Calculated properties

Formula & System & Theory & Remark & Ionisation energy (mean of both faces) [eV] & Electron affinity (mean of both faces) [eV] & Calculated band gap (counting any surface states) [eV] \\
\hline
free-standing Hf$_{0.5}$Zr$_{0.5}$O$_2$ slab (parent phase: tetragonal P42/nmc, orientation: (110), cation layers: 6) & 3.6 x 3.6 x 5.2 Å reference cell for hkl, interleaved Hf and Zr planes, top and bottom surfaces each with 1 HCl adsorbed per 26 Å² cell & r2SCAN+rVV10 & not checked against measurements; it may have no barrier to the lower form; sensitive to the arrangement of H; only metastable; the k-mesh can miss a band edge & 7.21 & 3.08 & 4.13 \\